K2CsOCl (P4/mbm) by SCAN0 => theoretical Eg 2.79 eV